First-principles data

| crystal | space group | system | theory | result |
|---|---|---|---|---|
| C20H12I2N4O4 | Cc, no. 9 | - | rVV10 | mass density 2.130 g/cm^3; average nearest-neighbor distance 1.220 Å; lattice constant a 10.97 Å; unit-cell edge length b 9.783 Å; lattice constant c 18.23 Å; lattice angle β of the conventional cell 93.73 degrees |
| NiAg2CuSn4 | C2/m, no. 12 | - | r2SCAN meta-GGA | mass density 8.310 g/cm^3; average nearest-neighbor distance 2.626 Å; lattice constant a 12.99 Å; unit-cell edge length b 4.159 Å; lattice constant c 7.229 Å; lattice angle β of the conventional cell 123.7 degrees |
| ScHf2In3 | Cmmm | - | r2SCAN meta-GGA | mass density 9.580 g/cm^3; average nearest-neighbor distance 3.098 Å; lattice constant a 4.429 Å; unit-cell edge length b 13.27 Å; lattice constant c 4.404 Å; average nearest-neighbor distance at the 12-coordinate Hf site 3.120 Å |
| PbCd2SnSe4 | Pmmm, no. 47 | - | r2SCAN meta-GGA | mass density 7.023 g/cm^3; average nearest-neighbor distance 2.930 Å; lattice constant a 4.166 Å; unit-cell edge length b 5.889 Å; lattice constant c 8.352 Å; average nearest-neighbor distance at the 6-coordinate Se site 2.948 Å |
| MgSc2Te4 | R-3m, no. 166 | - | r2SCAN+D3(BJ) | mass density 5.148 g/cm^3; average nearest-neighbor distance 2.875 Å; lattice constant a 4.140 Å; lattice constant c 40.72 Å; average nearest-neighbor distance at the 6-coordinate Sc site 2.947 Å |
| MoRu2Zn | Fm-3m, no. 225 | - | r2SCAN meta-GGA | mass density 10.78 g/cm^3; average nearest-neighbor distance 2.629 Å; lattice constant a 6.072 Å; average nearest-neighbor distance at the 8-coordinate Mo site 2.629 Å |
| Au6PbBi | Pmm2 | - | DFT (PBEsol) | mass density 16.29 g/cm^3; average nearest-neighbor distance 2.863 Å; lattice constant a 4.581 Å; unit-cell edge length b 5.780 Å; lattice constant c 6.153 Å; average nearest-neighbor distance at the 12-coordinate Pb site 3.200 Å |
| Fe2S3N | C2/m, no. 12 | C2/m-ordered, unlike-pair fraction 50% | r2SCAN meta-GGA | mass density 5.150 g/cm^3; average nearest-neighbor distance 1.991 Å; lattice constant a 8.569 Å; unit-cell edge length b 6.367 Å; lattice constant c 6.742 Å; lattice angle β of the conventional cell 128.9 degrees |